DFT results

At the GGA-PBEsol level, CrNaO2 (C2/m) (biaxially strained by -3% in the (001) plane) shows a hole eff. mass (directional harmonic avg.) of 2.212 m_e, a max. atomic spin moment m_s of 2.615 Bohr magnetons, a strain energy of 17.99 meV atom⁻¹ and a mean in-plane stress (negative in compression) of -9.606 GPa.
According to AM05, InGaO3 (R3c) (+3% biaxial strain in the (0001) plane, other dimensions held) (remark: doubtful) has a hole eff. mass (directional harmonic avg.) of 1.677 m_e.
According to PBE+U, perovskite NiKF3 (remark: doubtful) has a hole eff. mass (directional harmonic avg.) of 6.172 m_e.
According to GGA-PBEsol, Ga3AlP4 (P-43m) has a hole eff. mass (directional harmonic avg.) of 0.243 m_e.
According to GGA-PBEsol, RbCs2F3 (I4/mmm) has a hole eff. mass (directional harmonic avg.) of 1.843 m_e.
At the r2SCAN meta-GGA level, Ti2N2O (Cmc21) (remark: doubtful) shows a hole eff. mass (directional harmonic avg.) of 1.799 m_e.
At the r2SCAN meta-GGA level, InScO3 (Cm) shows a hole eff. mass (directional harmonic avg.) of 2.977 m_e.
At the GGA-PBEsol level, Zr2SrBaO6 (Amm2) (biaxially strained by +1.5% in the (100) plane) shows a hole eff. mass (directional harmonic avg.) of 1.388 m_e, a strain energy of 6.017 meV atom⁻¹ and a mean in-plane stress (negative in compression) of 4.487 GPa.
At the GGA-PBEsol level, AlBN2 (Cm) (+1.5% uniaxial strain along [010]) (remark: doubtful) shows a hole eff. mass (directional harmonic avg.) of 0.969 m_e.
At the GGA-PBEsol level, AlGaSc3N5 (I4mm) (biaxially strained by -0.75% in the (001) plane) (remark: doubtful: the gap is so narrow that the bands may be inverted) shows a hole eff. mass (directional harmonic avg.) of 0.299 m_e.
According to GGA-PBE, SnHfSr2O6 (Fm-3m) has a hole eff. mass (directional harmonic avg.) of 1.240 m_e.
At the optB88-vdW level, AlBiLa2O6 (P-6m2) (keeping the La2YAlO6 lattice) shows a hole eff. mass (directional harmonic avg.) of 0.893 m_e.
At the GFN1-xTB (tight binding) level, AlB3N4 (Pmm2) (4.5 GPa) (remark: doubtful) shows a hole eff. mass (directional harmonic avg.) of 1.965 m_e.
At the optB86b-vdW level, Ti2SrBaO6 (Cm) (under +1.5% shear between [100] and [010]) (remark: doubtful) shows a hole eff. mass (directional harmonic avg.) of 1.249 m_e.
At the GGA-PBEsol level, ZnCdGa4O8 (F-43m) (remark: doubtful) shows a hole eff. mass (directional harmonic avg.) of 1.892 m_e.
At the GGA-PBE level, BiCuK2Br6 (Fm-3m) shows a hole eff. mass (directional harmonic avg.) of 0.413 m_e.